Calculated properties

Formula & Symmetry & Case & Theory & Remark & Result \\
\hline
gas-phase ligand exchange Ta(N(CH$_3$)$_2$)5 + SiH$_2$Cl$_2$ → Ta(N(CH$_3$)$_2$)4Cl + SiH$_2$ClN(CH$_3$)$_2$ & - & - & PBE0-D3(BJ)//ωB97X-D3(BJ) & not checked against measurements & transition-state enthalpy at 298 K (relative to the separated reactants, singlet path, step 1 of 2) 10.7 kJ/mol \\
regular Si-Si bond with added H and F near the interface of SiO2 on Si0.75Ge0.25(001) strained to Si & - & distance from interface 1 into the Si$_{0.75}$Ge$_{0.25}$: 1.6 Å & HSE06 & one site in one model & net spin moment (charge state +1) 1 μB; largest Hirshfeld spin of one atom, on Ge (charge state +1) 0.53 μB \\
polar orthorhombic (Pca21) HfO2 with Y on 12.5% of the cation sites and Mo on 6.25% of the cation sites & - & stress-free, one quasi-random Hf26Y4Mo2O64 cell & r2SCAN & not checked against measurements & lattice constant a 5.297 Å; lattice constant b 5.068 Å; lattice constant c 5.092 Å \\
beta-gallium oxide & C2/m & Sn substitutional on Ga paired with a Be substitutional on Ga (SnGa–BeGa), charge +1, spin 1/2, on the Ga site with 4 O at a mean 1.84 Å and the Ga site with 6 O at a mean 2.00 Å, about Cs symmetry, nucleus: Sn with 6 O at 2.02 to 2.09 Å, part of the defect, 3.58 Å from the atom with the most spin & PBEsol on HSE06 geometries & - & net spin on the atom (in its Voronoi cell) 0.000 electrons \\
In-Ga-Zn oxide (amorphous, 2:1:3 metal atomic ratio) & - & O atom (bonded to 1 Ga and 2 Zn; 3.67 Å from the defect) at an O vacancy (charge +2; the missing O was bonded to 2 In and 2 Zn; nearest metals Zn at 2.1 Å, In at 2.3 Å, In at 2.3 Å, Zn at 2.4 Å and Zn at 3.5 Å) & HSE06 on r2SCAN geometries & such values missed their lab check; a learned potential made the glass & quadrupole coupling C_Q of ¹⁷O 3.32 MHz \\
addition OsO$_4$(g) + HBr(g) → OsO$_3$(OH)Br(g) & - & - & transition-state theory with Eckart tunneling on ωB97M-V//ωB97X-D3(BJ) & not checked against measurements; may be far slower at low pressure & log10 of the reaction probability per collision (100 °C, high-pressure limit) -15.3; log10 of the reaction probability per collision (200 °C, high-pressure limit) -12.7; log10 of the reaction probability per collision (300 °C, high-pressure limit) -11.0; log10 of the reaction probability per collision (400 °C, high-pressure limit) -9.8 \\
In-Ga-Zn oxide (amorphous, 2:3:1 metal atomic ratio) & - & O atom (bonded to 4 In at 2.17 to 2.23 Å), melt-quench model no. 7, without defects & r2SCAN & such values missed their lab check; a learned potential made the glass & quadrupole coupling C_Q of ¹⁷O 1.06 MHz; field-gradient asymmetry η 0.33 \\
Mn_6 cluster on the clean TaC(100) surface & - & lowest-lying isomer found, unreacted with the support & RPBE & the same calculation in r2SCAN+rVV10 missed its lab check & binding energy per atom against isolated adatoms (positive if bound) 0.83 eV; energy to detach one atom as an isolated adatom 0.78 eV; binding energy per atom against free atoms (positive if bound) 2.52 eV; energy to split into adsorbed clusters of 4 and 2 atoms 0.94 eV; energy to split into adsorbed clusters of 3 and 3 atoms 1.55 eV \\
atomic H adsorbed on Al-terminated γ-TiAl(110) precovered with 8.8 H per nm² & - & slab cell with a surface area of 1.37 nm² & optB88-vdW//rev-vdW-DF2 & the same calculation in rev-vdW-DF2 missed its lab check on clean surfaces & formation energy (against H2(g)) -0.25 eV; change in adsorption energy from the clean surface (positive if weaker) 0.30 eV \\
a-In-Zn-O (cation ratio In:Zn = 1:3) & - & In atom (neighbours O at 2.01, 2.02, 2.09 and 2.16 Å; nearest metal Zn at 2.98 Å; 2.45 Å from the defect) at an O vacancy (charge +2; the missing O was bonded to 2 In and 2 Zn; nearest metals In at 2.4 Å, In at 2.5 Å, Zn at 2.5 Å, Zn at 2.9 Å and Zn at 2.9 Å) & LAK ΔSCF on r2SCAN geometries & not checked against measurements; a learned potential made the glass; without the cell's charged background, about 0.2 eV higher per unit of positive charge & core-level In 3d binding-energy shift (relative to its element's mean in the defect-free film) 0.07 eV \\
N on O's site near the interface of amorphous Al2O3 on amorphous InGaZn4O7 & - & 6.4 Å into the amorphous InGaZn4O7 from interface 1, at a site bonded to 1 Ga + 1 In + 2 Zn, Fermi level at the VBM of amorphous InGaZn4O7, against N2 molecules and O2 molecules & r2SCAN & one site in one model; a nearby site is lower; a lower state of another sort isn't counted; includes a wider rearrangement of the stack; not converged with the cell's size; not checked against measurements & formation energy (charge +5) 2.18 eV \\
β-silicon nitride & - & Y substitutional on Si (YSi) & G0W0 from r2SCAN + r2SCAN relaxation energies & the carriers may be the host's own; a charge may not be stable; an unsure finite-size correction; less sure for a partly filled d or f shell; the host's gap may be too narrow; not converged with the cell's size; not checked against measurements & transition level above valence band (-1/-3) 6.20 eV \\
interstitial O near the interface of amorphous HfO2 on amorphous In2O3 & - & 1.7 Å into the amorphous HfO2 from interface 2, bonded to 2 In + 1 O at charge +2, bonded to 2 Hf + 1 In at charge -2 & HSE06 & one site in one model; its depth differs with its charge & net spin moment (charge state +1) 1 μB; length of the O atom's shortest bond, to O (charge state +1) 1.297 Å; intrinsic atomic orbital (IAO) charge of the O atom (charge state +1) -0.21 e; largest Hirshfeld spin of one atom, on O (charge state +1) 0.52 μB \\
gas-phase protolytic release of cyclopentadiene from CpRh(butadiene) by HI, leaving Rh(CH$_2$CHCHCH$_2$)I & - & - & ωB97X-D3(BJ) & - & reaction entropy at 298 K and 1 bar 41.3 J/(mol K); zero-point contribution to the reaction enthalpy 8.9 kJ/mol \\
the reaction AlH(CH3)2* → AlH(CH3)* + CH3* on Al/Ir-terminated IrAl(110) precovered with 15.6 Ir per nm² & - & 1.02 nm² cell & rev-vdW-DF2 & this method missed its lab check on clean surfaces' barriers; a bond is so stretched that an adsorbate may be little more than its pieces; a pose with a barely broken bond is lower; an adsorbed state may be short-lived; it may split as it lands; further bonds break past the saddle & activation barrier from the adsorbed reactant 0.39 eV \\
hydroxylated monoclinic ZrO$_2$ ($\bar{1}$11) with a bridging OH density of 4.5 nm⁻² & - & reaction O-H* + Sn(NMe2)4 → O-Sn(NMe2)3* + HNMe2 (first ligand exchange), A$_{cell}$ = 1.33 nm² & r2SCAN+rVV10 & not checked against measurements; includes a rearrangement of the surface & adsorption energy before reaction (negative if bound) -2.30 eV \\
α-cristobalite SiO2(101) with 4.9 NH2 per nm² & - & etch step (*O)SiF3 + HCl(g) → *OH + SiClF3(g) (HCl breaking the last Si-O back bond; once the site has reacted with 2 HF), 1.63 nm² cell & transition-state theory on HSE06-D3(BJ)//r2SCAN+rVV10 with a CCSD(T) cluster correction & r2SCAN+rVV10 missed its lab check on barriers; a higher saddle may lie on the way; the surface is metastable, as it has a lower form & log10 of the rate of crossing the barrier in s⁻¹ (from the gas at 1 Torr, per free site, 25 °C) -18.4; log10 of the rate of crossing the barrier in s⁻¹ (from the gas at 1 Torr, per free site, 250 °C) -9.6; log10 of the rate of crossing the barrier in s⁻¹ (from the gas at 1 Torr, per free site, 600 °C) -4.9 \\
a-In-Ga-O (cation ratio In:Ga = 2:1) & - & O atom (bonded to 1 In and 2 Ga; 2.58 Å from the defect) at interstitial H (charge -1; as H on metal; nearest metals Ga at 1.7 Å, In at 1.9 Å, In at 2.9 Å, In at 3.2 Å and Ga at 3.6 Å) & LAK on r2SCAN geometries & such values missed their lab check; a learned potential made the glass; usually not the lowest form at this charge & quadrupole coupling C_Q of ¹⁷O 5.11 MHz \\
single Au atom adsorbed on Mo(100) & - & - & r2SCAN+rVV10 & this method missed its lab check on barriers; the slab's magnetism may be an artefact & hopping diffusion barrier in the easiest direction 0.515 eV; hopping diffusion barrier in the second easiest direction 0.528 eV \\
monoclinic HfO2 & P21/c & Y on Hf's site next to interstitial Cu, charge +1, spin 1/2, about C1 symmetry, nucleus: Y with 7 O at 2.16 to 2.34 Å, part of the defect, 3.0 Å from the atom with the most spin & PBEsol on HSE06 geometries & - & net spin on the atom (in its Voronoi cell) -0.002 electrons \\
SiO$_2$/4H-SiC structure with polar interfaces & - & Si atom (bonded to 3 C at 1.83 to 1.88 Å and 1 N at 1.90 Å; bonded to the added N; 1.0 Å into the 4H-SiC from the interface at the Si face (0001) of 4H-SiC) at a C dangling bond (backed by three Si, a C adatom over a second-layer C) with N in place of the C (charge +2; 0.1 Å into the 4H-SiC from the interface at the Si face (0001) of 4H-SiC) in a stack & HSE06 ΔSCF & atoms' shifts narrowly missed their lab check; one small model of the interface; the frozen core made Si's shifts 12% too large in test molecules & core-level Si 2p binding-energy shift (relative to the same atom without the defect) 2.27 eV \\
sapphire (alumina) & - & O monovacancy paired with an Y substitutional on Al (VO–YAl), charge -1, spin 1/2, about C1 symmetry, nucleus: Al with 5 O at 1.87 to 2.05 Å, 3.03 Å from the atom with the most spin & HSE06 & the isotropic part lacks core polarization & principal ²⁷Al hyperfine value (smallest in size) -83.1 MHz; principal ²⁷Al hyperfine value (middle in size) -86.2 MHz; principal ²⁷Al hyperfine value (largest in size) -94.9 MHz \\
rocksalt magnesium oxide & - & H in an interstitial position paired with a Na substitutional on Mg (H$_\text{i}$–Na$_\text{Mg}$), charge -1, spin 1/2, about C3v symmetry, nucleus: Mg with 1 H at 1.86 Å and 6 O at 2.09 to 2.19 Å, 1.86 Å from the atom with the most spin, mean of 3 alike & r2SCAN on HSE06 geometries & this charge is never the stable one; the isotropic part lacks core polarization & isotropic ²⁵Mg hyperfine coupling a 1.85 MHz; axial ²⁵Mg hyperfine coupling b (A∥ = a + 2b) -0.80 MHz \\
electron-impact cracking of Fe(CO)(NO)$_2$ gas to Fe(CO)(NO)⁺ + NO + 2e⁻ & - & - & CCSD(T)//ωB97X-D3(BJ) & not checked against measurements; a ground state's spin is unsure & thermochemical threshold energy at 0 K 9.18 eV \\